crystal & space group & system & functional & remark & result \\
\hline
isolated slab with 6 metal-atom layers built from bulk P21/c ZrO$_{2}$ in the ($\bar{1}$11) orientation & - & bare, doped with 1 Nb for Zr and 1 N for O per 44 Å² cell, dopants in the second cation layer & one-shot HSE06 on r2SCAN+rVV10 orbitals and geometries & not checked against measurements & Nb solution energy with monoclinic NbON as source and monoclinic ZrO$_{2}$ as sink 0.415 eV per Nb \\
inward diffusion of H at the Si-terminated MnP-type RhSi(011) surface & - & axes b < a < c, the most weakly bound atom of an adsorbed layer of 10.1 H atoms/nm² (8 per cell), with the others left on the surface, from its most stable site on the surface to that up to 2.15 Å deep & BEEF-vdW on rescaled rev-vdW-DF2 geometries & not checked against measurements & overall energy barrier without zero-point correction 1.00 eV \\
non-crystalline GeO$_{2}$ & - & one N2 molecule, at one cell's lowest site, centred 3.13 Å from the nearest atom of the undisturbed glass, closest contact N to O 3.08 Å & rev-vdW-DF2 on r2SCAN+rVV10 geometries & not checked against measurements; a learned potential made the glass & ΔE$_{sol}$ (free gas → dissolved state, negative if exothermic) -0.25 eV \\
a-GaZnO (Ga:Zn = 1:2) & - & O atom (bonded to 4 Zn; 3.20 Å from the defect) at interstitial H (charge +1; as a hydroxyl; nearest metals Ga at 2.5 Å, Zn at 2.5 Å, Zn at 2.8 Å, Ga at 3.0 Å and Zn at 3.3 Å) & r²SCAN & not checked against measurements; a learned potential made the glass; includes a lasting rearrangement of the glass; without the cell's charged background, about 0.2 eV higher per unit of positive charge; with the core hole its sign may differ & ΔE$_{B}$(O 1s, initial state) with respect to the pristine-film O average 0.26 eV; O 1s binding energy shift in the initial-state approximation, relative to the same atom without the defect 0.06 eV \\
CdS & P63mc & wurtzite structure, in shear on (0001) along [2-1-10], other stresses relaxed & RPBE & - & τ$_{true}$(γ = 21%) 2.68 GPa; τ$_{true}$(γ = 24.5%) 2.93 GPa; τ$_{true}$(γ = 28%) 3.08 GPa; τ$_{true}$(γ = 31.5%) 3.10 GPa; τ$_{true}$(γ = 33.2%) 3.05 GPa; τ$_{true}$(γ = 35%) 2.96 GPa \\
gaseous Zn(OiPr) & - & name: isopropoxozinc & G0W0@ωB97X-D3(BJ)//ωB97X-D3(BJ) & not checked against measurements & ionization energy of occupied level 1, counted from the highest, degenerate levels grouped 8.3 eV; ionization energy of occupied level 2, counted from the highest, degenerate levels grouped 9.5 eV; ionization energy of occupied level 3, counted from the highest, degenerate levels grouped 9.8 eV; ionization energy of occupied level 4, counted from the highest, degenerate levels grouped 10.4 eV; ionization energy of occupied level 5, counted from the highest, degenerate levels grouped 12.6 eV; ionization energy of occupied level 6, counted from the highest, degenerate levels grouped 13.3 eV \\
β-Ga2O3 & C2/m & C on O's site next to interstitial H, on the O site with 3 Ga neighbours at a mean 1.91 Å, net spin 1 μB at charge 0 and 0 μB at charge -1 & DD-r2SCAN & one charge is never the lowest (negative U); such values missed their lab check & vertical emission energy for recombination of a conduction band electron with the defect in charge state 0 1.04 eV; vertical excitation energy from the defect level to the CBM, initial charge state -1 3.46 eV \\
hexagonal gallium nitride & - & vacancy-Ca pair ($\mathrm{V_{Ga}}$–$\mathrm{Ca_{Ga}}$), net spin 1 μB at charge +1 and 0 μB at charge 0 & HSE06 & the same atoms are lower as another defect; the carrier moves to other atoms on the way, and a lower barrier may exist; such barriers missed their lab check, and real ones can be far lower & hole capture barrier E$_{b}$ (classical, CCD, initial charge state q = 0) 0.16 eV; Marcus barrier for hole capture in charge state 0 0.04 eV \\
amorphous 5:1:3 indium-gallium-zinc oxide & - & In atom (bonded to 5 O and 1 H; to 6 O without the defect; 1.84 Å from the defect) at an O vacancy holding one H (charge -1; as H on metal; the missing O was bonded to 4 In; nearest metals In at 1.7 Å, In at 1.8 Å, In at 2.2 Å, In at 2.4 Å and Zn at 3.2 Å) & r²SCAN & not checked against measurements; a learned potential made the glass; it may ionize in a larger cell; metals trap two of the electrons, and in HSE06 such forms are almost never as stable as charge +1; without the cell's charged background, about 0.2 eV higher per unit of positive charge; with the core hole its sign may differ & ΔE$_{B}$(In 1s, initial state) with respect to the pristine-film In average -0.04 eV; In 1s binding energy shift in the initial-state approximation, relative to the same atom without the defect -0.28 eV \\
Q³ α-cristobalite SiO$_{2}$(101) surface (4.9 SiOH nm⁻²) & - & band of the O-H stretch of hydrogen-bonded OH bonded to Si (the lower in wavenumber of 2 such; 2 modes per cell) at the reacting site after the step Ge-O-H* + HfCl4 → Ge-O-HfCl3* + HCl (earlier: GeCl4 binds at O-H and loses Cl as HCl, then H2O replaces the grafted group's Cl with OH, releasing HCl (three times)), 1.6 nm² cell & rev-vdW-DF2 & the product may have lower forms & mean bond length ⟨r⟩ of the stretching bonds 0.991 Å \\
six-coordinate site of α-AlF$_{3}$(01$\bar{1}$2) & - & reaction AlBr3* → Al vacancy + AlBr3(g) at a top Al atom (originally bonded to 6 F), 1.92 nm² cell & RPBE//r2SCAN+rVV10 & not checked against measurements; a state may be metastable & E$_{des}$ of the etch product 0.69 eV \\
[SbF$_{4}$(OH)]²⁻ dissolved in water & - & distorted square pyramidal, singlet & B3LYP-D4/C-PCM with no outer waters & - & O–H bond length of the H with the most positive partial charge 0.971 Å; ZPVE 47.0 kJ mol⁻¹; Sb coordination number 5 \\
rock salt Al0.75Sc0.25N with Ca on 8.33% of the cation sites and Zr on 8.33% of the cation sites & - & stress-free, one quasi-random Al28Sc12Zr4Ca4N48 cell & r2SCAN+rVV10 & this method missed its lab check & total energy difference with respect to the wurtzite phase 105.0 meV per formula unit \\
TS1 for NH$_{3}$-assisted Si–N hydrolysis of Si(NH$_{2}$)$_{2}$F-N(SiH$_{3}$)$_{2}$ (Si3N4 cluster model) in water & - & 3 further explicit waters, etchant at 1 mol/L, associative path; at this point: Si-O forms & ωB97M-V/SMD//B3LYP-D4 & - & Wiberg bond index of the Si–N bond to the leaving group 0.75; partial charge on the central Si from IAO population analysis 1.83 e; leaving-nitrogen IAO charge -1.33 e; Wiberg bond index of the forming Si–O bond 0.08 \\
third transition state for cleavage of the Si–O bond in the SiO$_{2}$ cluster model Si(OH)F$_{2}$-OSi(OH)$_{3}$ by H$_{2}$F$_{3}$⁻ in aqueous solution & - & 3 further explicit waters, etchant at 1 mol/L, associative path; at this point: Si-F forms and H transfer & B3LYP-D4/C-PCM & - & interatomic distance r(Si-O) for the bond to the departing group 1.658 Å; absolute value of the imaginary frequency 81 cm-1; forming Si–F bond distance 2.753 Å; attack angle relative to the bond to the leaving group 78 degrees \\
bare Ir(111) & - & N atom (in C4H12N2Si; bonded to 2 C and Si, and to Ir of the surface) of reacted SiH2(NMe2)2 (split into C4H12N2Si (on Ir) and 2 × H (on Ir)), coverage 0.98 per nm² & PBEsol ΔSCF on r2SCAN+rVV10 geometries & its lab check passed, but had no case like this; other products may be lower & N 1s core-level binding energy (CLBE, Fermi-level reference, aligned to one measured peak) 399.08 eV \\
gaseous TeBr & - & name: tellurium monobromide & binary-encounter-Bethe (BEB) theory on G0W0 levels//ωB97X-D3(BJ) & not checked against measurements & ionization rate constant K$_{iz}$ for Maxwellian electrons at T$_{e}$ = 2 eV 7.2e-16 m³/s; ionization rate constant K$_{iz}$ for Maxwellian electrons at T$_{e}$ = 3 eV 4.5e-15 m³/s; ionization rate constant K$_{iz}$ for Maxwellian electrons at T$_{e}$ = 5 eV 2.3e-14 m³/s; ionization rate constant K$_{iz}$ for Maxwellian electrons at T$_{e}$ = 10 eV 9.5e-14 m³/s \\
2 × 1 H-covered (001) surface of cubic 3C-SiC & - & neutral Ga atom on Si's site, 1.52 nm² cell & HSE06-D3(BJ)//r2SCAN+rVV10 & r2SCAN+rVV10 missed its lab check; a carrier lies partly on the slab's underside; its electronic state is in doubt & energy of the atom in the outermost layer relative to the ninth layer -1.01 eV; ΔE(9→3) between dimer rows, negative when favorable 0.13 eV; segregation energy from layer 9 to layer 3 (beneath a dimer row), negative if favorable -0.10 eV; segregation energy from the ninth atomic layer to the top atomic layer, with that site's H released to the gas as ½ H$_{2}$, negative if favourable -1.21 eV \\
intermediate in the aqueous oxidation of the Si-Si bond of SiH3-SiH3 (a cluster model of silicon) by H2O2 & - & 4 further explicit waters, etchant at 1 mol/L, multistep oxidation; at this point: with the bond whole & ωB97M-V/SMD//B3LYP-D4 & - & WBI of the Si–Si bond to the leaving group 0.99; partial charge on the central Si from IAO population analysis 0.34 e; leaving-silicon IAO charge 0.48 e \\
reaction Ni(cyclo[CCHCHCHCH])(Cp)* → Ni(Cp)* + cyclo[CCHCHCHCH]* on Al-terminated Ni2Al3(10-11) & - & - & harmonic transition-state theory on optB88-vdW//rev-vdW-DF2 & the same calculation in rev-vdW-DF2 missed its lab check on barriers; the barrier may be too low, as DFT didn't follow the whole path & lg(k$_{fwd}$/s⁻¹) at 200 °C 11.1; lg(k$_{fwd}$/s⁻¹) at 300 °C 11.6; lg(k$_{fwd}$/s⁻¹) at 400 °C 11.9; log10 of the reverse rate constant in s⁻¹ at 300 °C, per site at unit coverages 4.9 \\
amorphous InGaZnO4 of low density (5.53 g/cm³) & - & In atom (neighbours O at 2.06, 2.19, 2.24 and 2.32 Å; H at 1.73 Å; nearest metal Zn at 2.94 Å; 1.73 Å from the defect) at an O vacancy with one H 4.3 Å away (charge +1; as H on metal; the missing O was bonded to 3 Ga and 1 Zn; the metals nearest to the vacant site are Ga at 2.1 Å, Zn at 2.2 Å, Ga at 2.4 Å, Ga at 2.5 Å and Ga at 3.1 Å) & LAK on r2SCAN geometries & such values missed their lab check, which had only other elements; a learned potential made the glass; the structure isn't a minimum in HSE06 & C_Q (e²qQ/h) of ¹¹⁵In -314 MHz; asymmetry parameter η of the electric field gradient tensor 0.61 \\
diamond-cubic germanium & - & interstitial Zn atom ($\mathrm{Zn_{i}}$), at the measured lattice, charge +1, spin 1/2, about Td symmetry, nucleus: Ge with 4 Ge at 2.44 to 2.45 Å, 4.71 Å from the atom with the most spin, mean of 12 alike & HSE06 & probably depends on the cell's size; the isotropic part lacks core polarization & isotropic hyperfine coupling A$_{iso}$ of the ⁷³Ge nucleus -3.28 MHz; anisotropic ⁷³Ge hyperfine coupling constant b (A∥ = a + 2b) -0.40 MHz \\
β-phase Ga$_{2}$O$_{3}$ (C2/m) at a doping level of 1.6×10²¹ cm⁻³ (V substituting for 4.17% of the Ga atoms) & - & periodic array of neutral dopants, site beside 6 O, at the undoped r2SCAN lattice, site symmetry m, no spin-orbit coupling & LAK on r2SCAN geometries & not checked against measurements & calculated average energy above E$_{V}$ of the second-lowest majority-spin defect band in the gap 2.25 eV; calculated bottom of the second majority-spin impurity band from the bottom of the gap, above the valence-band edge 2.23 eV; calculated top of the second-lowest in-gap impurity band (majority spin) vs. VBM 2.28 eV; occupation of the second-lowest majority-spin in-gap impurity band 100 %; V-projected weight of the second-lowest majority-spin impurity band within the bandgap 85 %; fraction of the second-lowest majority-spin in-gap impurity band localized on the neighbors of V 10 % \\
amorphous 2:1:2 indium-gallium-zinc oxide & - & Ga atom (with a share of the trapped electrons; neighbours O at 1.86, 1.89 and 1.94 Å; nearest metal In at 2.69 Å; 1.48 Å from the defect) at an O vacancy with one H 3.2 Å away (charge -1; as H on metal; the missing O was bonded to 1 In, 1 Ga and 2 Zn; the metals nearest to the vacant site are Ga at 1.5 Å, In at 1.9 Å, Zn at 2.2 Å, In at 3.0 Å and In at 3.6 Å) & r²SCAN & not checked against measurements; a learned potential made the glass; metals trap two of the electrons, and in HSE06 such forms are almost never as stable as charge +1; without the cell's charged background, about 0.2 eV higher per unit of positive charge; with the core hole its sign may differ & ΔE$_{B}$(Ga 1s, initial state) with respect to the pristine-film Ga average 0.13 eV; Ga 1s binding energy shift in the initial-state approximation, relative to the same atom without the defect 0.01 eV \\